r2SCAN+U run on CeCl₆Cu [P2/c, #13] finished: magnetization M = 0.00 μB per atom
r2SCAN+rVV10 run on O₇Ta₂Zr [R-3m, #166] finished: magnetization M = 0.00 μB per atom
r²SCAN run on CaO₄S [R3m, #160] finished: magnetization M = 0.00 μB per atom
r²SCAN run on Si8C7ONH [P3m1] finished: magnetization M = 0.00 μB per atom
r2SCANh run on Ag₂Al₅Li₃S₁₀ [Pc, #7] finished: magnetization M = 0.00 μB per atom
r²SCAN run on GaIr₄Mn₃ [P-6m2, #187] finished: magnetization M = 0.00 μB per atom
HSEsol run on AlCsFO₄P [P2₁3, #198] finished: magnetization M = 0.00 μB per atom
r²SCAN run on Ru₂Ti [Cmcm, #63] finished: magnetization M = 0.00 μB per atom
r2SCAN+D4 run on Sc₂CHF [P3m1, #156] finished: magnetization M = 0.00 μB per atom
r²SCAN run on HfSn₃ [Pmma, #51] finished: magnetization M = 0.00 μB per atom
r²SCAN run on Ge2Si [P-3m1] finished: magnetization M = 0.00 μB per atom
r²SCAN run on BeO [P42/mnm] finished: magnetization M = 0.00 μB per atom
r²SCAN run on Fe6Pd [P4/nmm] finished: magnetization M = 2.42 μB per atom
r2SCAN+rVV10 run on LaP₃Y₂ [P6₃/mcm, #193] finished: magnetization M = 0.00 μB per atom
r²SCAN run on Ba₂Sc₂Se₅ [P-3m1, #164] finished: magnetization M = 0.00 μB per atom
r²SCAN run on ZnMn3O4 [I-42m] finished: magnetization M = 0.00 μB per atom
r²SCAN run on UCo5 [R-3m] finished: magnetization M = 0.82 μB per atom
r2SCAN+rVV10 run on O₅Pb₂Ti [Immm, #71] (remark: the magnetic order is undecided) finished: magnetization M = 0.12 μB per atom
r²SCAN run on Ag₂Ca₂O₅Si [Ama2, #40] finished: magnetization M = 0.00 μB per atom
PBEsol run on AcGe₃V [P6₃/mmc, #194] finished: magnetization M = 0.00 μB per atom
r²SCAN run on NbSr [P4/nmm, #129] finished: magnetization M = 0.00 μB per atom
r2SCAN+rVV10 run on S₄SiTe [P-1, #2] finished: magnetization M = 0.00 μB per atom
r²SCAN run on CaN₁₄Si₁₀ [P3m1, #156] finished: magnetization M = 0.00 μB per atom
r2SCAN+rVV10 run on BiCr₂Si [P-1, #2] (remark: the magnetic order is undecided) finished: magnetization M = 0.02 μB per atom